Calculated properties

trinickel silicide (Pm-3m), bromine hopping between interstitial positions, stable configuration: substitutional Br on the Si sublattice plus the ejected Si atom; r²SCAN+rVV10 + harmonic transition-state theory on rescaled r²SCAN geometries and vibrations (remark: not checked against measurements; the small cell strains the interstitial, raising its energy; the small cell strains the saddle, raising its energy; one saddle of the network is mostly a move of host atoms, with an assumed prefactor; most of the impurity would be trapped at vacancies, so a measured diffusivity would be lower; reaching this path from the most stable site may cost more); log10 of the diffusivity in m²/s (100 °C): -18.0; log10 of the diffusivity in m²/s (400 °C): -13.5; log10 of the diffusivity in m²/s (800 °C): -11.4; activation energy of diffusion (Arrhenius slope at 400 °C): 0.75 eV; log10 of the diffusion prefactor D0 in m²/s (400 °C): -7.9
LaAlO3 (amorphous), one H2 molecule, energetically preferred site in one glass model, centered 2.58 Å from the nearest atom of the unperturbed network, closest approach H–O at 2.27 Å, guest at rest; r²SCAN+rVV10 (remark: a learned potential made the glass); harmonic wavenumber of the guest with the glass held still (highest mode): 4150 cm-1; harmonic wavenumber of the guest with the glass held still (2nd highest mode): 800 cm-1; harmonic wavenumber of the guest with the glass held still (3rd highest mode): 550 cm-1; harmonic wavenumber of the guest with the glass held still (4th highest mode): 460 cm-1; harmonic wavenumber of the guest with the glass held still (5th highest mode): 400 cm-1; harmonic wavenumber of the guest with the glass held still (6th highest mode): 350 cm-1
one hydrogen atom introduced into the amorphous Ta50C25N25 structure, energetically preferred site at half saturation, equilibrated with an ideal H2 gas reservoir, averaged over cells; DFT-r2SCAN (remark: not checked against measurements; a cell of the glass isn't fully settled; a learned potential made the glass); log10 of the gas pressure in bar (25 °C): -9.5; log10 of the gas pressure in bar (100 °C): -6.3; log10 of the gas pressure in bar (400 °C): -0.4
O vacancy capturing one H in amorphous In-Hf-O (In:Hf = 5:1), averaged over 5 sites surrounded by 4 In; DFT-HSE06 (remark: a learned potential made the glass; not checked against measurements); reaction energy per H of filling the vacancy from H2 gas (negative if favourable) (charge +2 when empty and +1 when filled, Fermi level at the conduction band minimum): -0.08 eV
vacancy-compensated Al-doped ZrO2 in the antipolar Pbca structure, 12.5% Al on cation sites, 3.12% V_O on O sites, epitaxially strained to the (111) plane of the polar phase at +2% biaxial strain, in its own lowest-energy orientation, single Zr28Al4O62 SQS; DFT-PBEsol (remark: not checked against measurements; the antipolar phase is strongly distorted); shortest edge of the pseudocubic cell: 5.075 Å; middle edge of the pseudocubic cell: 5.105 Å; longest edge of the pseudocubic cell: 5.151 Å
(110) surface of silicon with every outermost atom terminated by a single hydrogen atom, etch step (*Si)(*SiH)2Si• + C2F6(g) → (*Si)(*SiH)2SiF + CF3(CF2)(g) (the dangling bond taking F from C2F6), 1.25 nm² surface cell; rev-vdW-DF2//r²SCAN+rVV10 (remark: not checked against measurements); adsorption energy before reaction (negative if bound): -0.17 eV; reaction energy (from the separated reactants to the separated products): -0.42 eV; reaction energy (from the separated reactants to the adsorbed products, before desorption): -0.64 eV; desorption energy of the gaseous product: 0.22 eV
polar orthorhombic (Pca21) ZrO2 with Zn on 3.12% of the cation sites and compensating vacancies on 1.56% of the O sites, (111) film at +2% biaxial strain, one quasi-random Zr31ZnO63 cell, uniform polarization reversal with the polar and spacer layers swapping roles; DFT (LDA) (remark: the same calculation in r2SCAN+rVV10 missed its lab check; real films switch at far lower fields); intrinsic coercive field from the path's steepest slope (forward): 7.3 MV/cm; intrinsic coercive field from the path's steepest slope (backward): 5.4 MV/cm
rutile SnO2 (P42/mnm), Al on Sn's site next to Nb on Sn's site, charge +1, spin 1/2, about Cs symmetry, nucleus: Sn with 6 O at 2.07 to 2.08 Å, 4.61 Å from the atom with the most spin; PBEsol on HSE06 geometries; net spin on the atom (in its Voronoi cell): -0.001 electrons
CH3CHNCH3* → CH3CNCH3* + H* on the Al-terminated Ni2Al3(10-11) surface; RPBE//rev-vdW-DF2 (remark: not checked against measurements); reaction energy (each species adsorbed separately): 0.20 eV
hexagonal lanthanum(III) oxide (P-3m1), fluorine-vacancy pair (F_O–Va_O), charge -2, spin 3/2, on the O site with 6 La at a mean 2.73 Å and the O site with 4 La at a mean 2.39 Å, about Cs symmetry, nucleus: La with 5 O at 2.35 to 3.02 Å and 1 F at 2.91 Å, with the most spin, mean of 2 alike; DFT-HSE06 (remark: the ground state is unsure); net spin on the atom (in its Voronoi cell): 0.384 electrons; net s spin on the atom (in its PAW sphere): 0.005 electrons; net p spin on the atom (in its PAW sphere): 0.016 electrons; net d spin on the atom (in its PAW sphere): 0.133 electrons; net f spin on the atom (in its PAW sphere): 0.021 electrons
OH/H-terminated Ge(100)-(2×1) (one of each per dimer, all OH on the same side of the dimer row), band of the Ge-O stretch of O bonded to Ge and Mo (mixed with the Mo-O stretch of O bonded to Ge and Mo; one mode per cell) at the reacting site after the step O-H* + MoO2Cl2 → O-MoO2Cl* + HCl, cell area 1.3 nm²; r²SCAN+rVV10 (remark: the product may have lower forms); mean length of the stretching bonds: 1.838 Å; Cartesian force constant between the bond's two atoms (along the bond): 11.9 eV/Å²; share of the named motion in the band: 61 %
polar orthorhombic (Pca21) ZrO2 with N on 3.12% of the anion sites and compensating vacancies on 1.56% of the O sites, (001) film at +2% biaxial strain, Zr32O61N2 cell, uniform polarization reversal through the tetragonal structure; DFT (LDA) (remark: not checked against measurements; the tetragonal structure is distorted); switching barrier: 33.6 meV per formula unit; energy of the reversed state relative to the start, with the dopants left in place: 10.4 meV per formula unit; spontaneous polarization (half the charge switched along c): 46.1 μC/cm²
bare Ir(111) surface, band of the antisymmetric N-C stretch of CH3 bonded to N (mixed with the rock of CH3 bonded to N; the lower in wavenumber of 2 such; 3 modes per cell) at the reacting site after the step Hf(NMe2)4 → Hf(NMe2)3* + NMe2*, cell area 1.0 nm²; rev-vdW-DF2 (remark: not checked against measurements; the product may have lower forms); infrared intensity (per cell, field normal to the surface): 0.2 km/mol
reaction Rh(EtCp)(chd)* → Rh(chd)* + (EtCp)* on Rh(211) precovered with 7.3 CO per nm², 1.78 nm² cell, chd: 1,3-cyclohexadiene; harmonic transition-state theory on r²SCAN+rVV10//rev-vdW-DF2 (remark: the same calculation in rev-vdW-DF2 missed its lab check on clean surfaces' barriers; the barrier may be far too high, as the path may not begin at the reactant's lowest pose; a lower path may have been missed; the slab's lower magnetic state isn't used; may be too fast, as any rise to the separated fragments isn't counted); log10 of the forward rate constant in s⁻¹ (200 °C): -2.7; log10 of the forward rate constant in s⁻¹ (300 °C): -0.2; log10 of the forward rate constant in s⁻¹ (400 °C): 1.6; log10 of the reaction probability per collision from the gas (300 °C, if the layer doesn't block it): 0.0
free-standing (100) slab of antipolar orthorhombic (Pbca) Hf0.5Zr0.5O2 with 6 cation layers, indices based on a 10.0 × 5.2 × 5.1 Å unit cell, layered Hf/Zr ordering, 2 adsorbed NH3 per face, 27 Å² surface cell; PBEsol on r²SCAN+rVV10 geometries (remark: not checked against measurements); surface energy (mean of both faces, relative to the crystal and free NH3 at 0 K): 0.35 J/m²; energy relative to the bulk monoclinic (P21/c) phase and free NH3 at 0 K: 137.4 meV per cation; energy of the crystal that it was cut from relative to the bulk monoclinic (P21/c) phase: 40.9 meV per cation
Co (Fm-3m), in shear on (111) along [-1-12], other stresses relaxed; DFT-PBEsol (remark: past the first instability in PBEsol); distance between the Co-Co neighbours that the load stretches most (at 17.5% shear strain): 2.597 Å; distance between the Co-Co neighbours that the load stretches most (at 21% shear strain): 2.641 Å; distance between the Co-Co neighbours that the load stretches most (at 24.5% shear strain): 2.691 Å; distance between the Co-Co neighbours that the load stretches most (at 28% shear strain): 2.742 Å; distance between the Co-Co neighbours that the load stretches most (at 31.5% shear strain): 2.794 Å
monoclinic ZrO2 (P21/c), La on Zr's site next to interstitial H, charge -1, spin 1/2, about C1 symmetry, nucleus: Zr with 7 O at 2.06 to 2.28 Å, 3.58 Å from the atom with the most spin; PBEsol on HSE06 geometries (remark: not checked against measurements; this charge is never the stable one); quadrupole coupling eQVzz/h of ⁹¹Zr: -17.6 MHz
amorphous oxide with a metal composition of In:Ga:Zn = 4:1:1, interstitial H (charge +1); DFT-r2SCAN (remark: not checked against measurements; a learned potential made the glass; without the cell's charged background, about 0.2 eV higher per unit of positive charge; with the core hole its sign may differ; some sites aren't minima in HSE06; some sites include a lasting rearrangement of the glass); initial-state O 1s binding-energy shift (averaged over the O other than a hydroxyl's within 4 Å of the defect, relative to the same atoms without it, mean over 30 sites): 0.09 eV; initial-state O 1s binding-energy shift (averaged over the O other than a hydroxyl's within 4 Å of the defect, relative to the same atoms without it, lowest of 30 sites): -0.12 eV; initial-state O 1s binding-energy shift (averaged over the O other than a hydroxyl's within 4 Å of the defect, relative to the same atoms without it, highest of 30 sites): 0.27 eV
amorphous oxide with a metal composition of In:Ga:Zn = 2:1:1, O atom (neighbours Ga at 1.85 Å (which has 5 O), Zn at 1.90 Å (4 O), In at 2.21 Å (6 O)), quenched structure 8, no defects, broadening of 1 eV, energy axis shifted so the ZnO peak matches experiment; r²SCAN with a full core hole (remark: not checked against measurements; a learned potential made the glass); peak cross-section of the O K-edge absorption (1st of 3 peaks): 0.93 Mb; peak cross-section of the O K-edge absorption (2nd of 3 peaks): 0.88 Mb; peak cross-section of the O K-edge absorption (3rd of 3 peaks): 0.36 Mb
cubic diamond (carbon), boron-vacancy complex (B_C–Va_C), total spin moment of 2 μB in the -1 charge state and 1 μB in the -2 charge state; DFT-HSE06 (remark: the pair isn't bound at some charges); transition level above valence band (-1/-2): 4.31 eV; transition level below conduction band (-1/-2): 0.99 eV
near-interface Ge dangling-bond defect backed by one Ge and two Si at SiO2 on relaxed Si0.25Ge0.75(001), 0.9 Å into the Si0.25Ge0.75 from interface 1, total charge 0, reaction: Ge• + HF → Ge-F + H; DFT-HSE06 (remark: one path at one site in one model; an end point may not be fully relaxed; not checked against measurements); reaction energy from separated reactants to separated products: 1.09 eV
monoclinic hafnium dioxide (P2_1/c), magnesium-vacancy pair (Mg_Hf–Va_O), at the O site with 3 Hf neighbors (average distance 2.08 Å), spin moment 0 μB in the 0 charge state and 1 μB in the -1 charge state, with the 0 charge state in a metastable structure; HISS (remark: such values missed their lab check); relaxation energy (charge 0, from the geometry of charge -1): 1.30 eV; Huang Rhys factor (charge 0, from the geometry of charge -1): 40; effective phonon energy (charge 0, along the 0/-1 configuration coordinate): 28 meV; relaxation energy (charge -1, from the geometry of charge 0): 1.25 eV; Huang Rhys factor (charge -1, from the geometry of charge 0): 38; effective phonon energy (charge -1, along the 0/-1 configuration coordinate): 28 meV
α-aluminium oxide (R-3c), carbon-yttrium pair (C_Al–Y_Al), charge 0, spin 1/2, about C1 symmetry, nucleus: O with 4 Al at 1.85 to 1.98 Å, 2.5 Å from the atom with the most spin; PBEsol on HSE06 geometries; isotropic ¹⁷O hyperfine coupling a: -10.9 MHz; axial ¹⁷O hyperfine coupling b (A∥ = a + 2b): -4.10 MHz; quadrupole coupling eQVzz/h of ¹⁷O: 2.38 MHz; net spin on the atom (in its Voronoi cell): 0.028 electrons
β-trisilicon tetranitride (P6_3/m), niobium atom occupying a silicon lattice site, charge 0, spin 1/2, about Cs symmetry, nucleus: Si with 4 N at 1.73 to 1.75 Å, 4.58 Å from the atom with the most spin; DFT-HSE06 (remark: the isotropic part lacks core polarization); isotropic ²⁹Si hyperfine coupling a: -9.92 MHz; axial ²⁹Si hyperfine coupling b (A∥ = a + 2b): -0.77 MHz
Ti3SiC2 (P63/mmc), Pd migration by the vacancy mechanism, on Si's site, paired with a vacancy of Si; optB86b-vdW on r²SCAN geometries (remark: not checked against measurements; activation energies built on it missed their lab check); migration barrier (within the (001) plane): 0.71 eV; top of the highest hop in which the guest moves (above the lowest guest-vacancy pair): 0.19 eV
beryllium-doped InAlP2 (P-4m2) containing 3.4×10²⁰ cm⁻³ of substitutional Be_In (3.12% of that sublattice), ordered alloy, neutral dopants in a periodic supercell, undoped r2SCAN lattice parameters, without SOC; TASK on r²SCAN geometries (remark: not checked against measurements); Fermi level below the valence band edge (undoped host with as many holes in rigid bands): 0.155 eV; density of states at the Fermi level (undoped host with as many holes in rigid bands): 4.1e+21 per eV per cm³
zirconium disilicide (Cmcm), oxygen trapped by the silicon vacancy, lowest-energy Si site, O coordinated by 1 Si and 2 Zr, vacancy formation energy included, O from H2O with H2 released, Si referenced to the pure element; RPBE on rescaled r²SCAN geometries (remark: not checked against measurements); solution energy (without zero-point energy): 1.26 eV; solution energy (with zero-point energy from r2SCAN): 1.04 eV
clean ZrN(100) surface after uptake of 19.1 F atoms/nm², reaction 1/2 F2(g) → F(surface), 0.84 nm² surface cell; RPBE//r²SCAN+rVV10 (remark: not checked against measurements; a rebuilt layer, which a real surface needn't reach; the slab may be too thin); mean reaction energy (from zero up to this coverage): -3.91 eV; mean reaction energy (from 14.3 per nm² up to this coverage): -3.26 eV
MoBr* → Mo* + Br* step on Si-terminated Mo3Si(110) carrying a preadsorbed silicon density of 14.8 per nm², surface cell area 1.35 nm²; rev-vdW-DF2 (remark: this method missed its lab check on clean surfaces' barriers; the layer has a lower arrangement that the search missed; the surface itself rearranges; the layer rearranges into a higher form than its reference, and a lower one may exist; the top lies below the separated reactants or products); energy of the transition state less that on the clean surface, both relative to the gas: -0.52 eV
a-In2O3, O atom (neighbours In at 2.05 Å (which has 4 O), In at 2.09 Å (5 O), In at 2.10 Å (6 O); 2.91 Å from the defect) at an O vacancy (charge 0; the missing O was bonded to 4 In; nearest metals In at 1.9 Å, In at 2.1 Å, In at 2.3 Å, In at 2.8 Å and In at 3.9 Å); DFT-r2SCAN (remark: such values missed their lab check; a learned potential made the glass; the structure isn't a minimum in HSE06; it may ionize in a larger cell; the sign means little, as η is near 1); quadrupole coupling C_Q of ¹⁷O: -4.45 MHz; field-gradient asymmetry η: 0.96
defect complex of an oxygen vacancy and an added nitrogen atom near the a-SiO2/a-InGaZnO4 heterointerface, a-InGaZnO4 side of interface 2, d = 3.1 Å; HISS (remark: one site in one model; a metastable level in HSE06; includes a wider rearrangement of the stack; the same calculation in HSE06 missed its lab check); transition level above valence band of amorphous InGaZnO4 (+3/+2): 1.99 eV
interstitial H near the interfaces of the Hf0.5Zr0.5O2/SiO2/Si(001) structure, 3.1 Å into the amorphous Hf0.5Zr0.5O2 from interface 2, the first interface of SiO2 with Hf0.5Zr0.5O2, bonded to 1 O at charge +1, bonded to 2 Hf + 1 Zr at charge -1; DFT-r2SCAN (remark: one site in one model; one charge is only metastable; the glass itself may hold the carrier; the H stays a proton, with its electrons on the stack's own atoms; the same calculation in HSE06 missed its lab check); transition level above valence band of Si (+1/0): 1.20 eV